Calculations on O on N's site in β-Si3N4 (space group P63/m) (2c (on the threefold axis) N site, charge -1) with DFT-HSE06 (remark: its small supercell probably lowers the symmetry) yield a smallest eigenvalue of the on-site force-constant matrix of O of 7.4 eV/Å², a middle eigenvalue of the on-site force-constant matrix of O of 16.4 eV/Å² and an on-site spring constant k_max of oxygen in the direction of greatest stiffness of 49.0 eV/Å². Calculations on O on C's site in C (space group Fd-3m) (charge +2) with DFT-r2SCAN yield an onsite force constant Φ_ii of the oxygen atom along any direction of 16.9 eV/Å².